crystal optics for second-harmonic generation (r²SCAN+rVV10's bands, shifted to HSE06's gap) run on Cs₂PoSe₃ (space group Cm, monoclinic), wavelength: 2090 finished: walk-off of the best phase-matched direction at 2090 nm = 9.6 degrees, birefringence at 2090 nm = 0.608, shortest phase-matched harmonic = 541 nm